DFT results

Formula	System	Method	Remark	O 1s initial-state CLS (binding-energy scale, perfect-crystal reference) of one atom at a distance of 1.2 Å from the defect centre [eV]	O 1s initial-state CLS (binding-energy scale, perfect-crystal reference) of one atom at a distance of 1.3 Å from the defect centre [eV]	O 1s initial-state CLS (binding-energy scale, perfect-crystal reference) of one atom at a distance of 2.4 Å from the defect centre [eV]	O 1s initial-state CLS (binding-energy scale, perfect-crystal reference) of one atom at a distance of 2.5 Å from the defect centre [eV]	O 1s initial-state CLS (binding-energy scale, perfect-crystal reference) of one atom at a distance of 2.6 Å from the defect centre [eV]	O 1s initial-state CLS (binding-energy scale, perfect-crystal reference) of one atom at a distance of 2.7 Å from the defect centre [eV]
baddeleyite-type HfO2	Ta_Hf–Sc_Hf pair, q = 0	r2SCAN	such values missed their lab check	0.16	0.34	0.59	-0.30	0.10	-0.15